- TiSi$_2$ (Fddd), S$_{\mathrm{i}}$, energetically most favorable site, S dislodges Si and takes its place, 5 Ti and 4 Si around S, host Si moved off regular sites: DFT-r2SCAN minimum S-Ti distance 2.50 Å, minimum S-Si distance 2.62 Å, off-center displacement of S from the vacancy at the nearest ideal Si site 0.05 Å